formula & case & theory & remark & Bader charge of Zr (ground state) [e] & Bader charge of Zr (with the core hole, counting its charge) [e] \\
\hline
bare monoclinic ZrO2(-111) & surface Zr atom (bonded to 6 O, and to N of the adsorbate; 1.4 Å below the adsorbate-free surface's top heavy atom) beside intact adsorbed NF3, coverage 0.75 per nm² & r2SCAN on r2SCAN+rVV10 geometries & at best metastable, as a reacted form is lower & 2.62 & 2.67 \\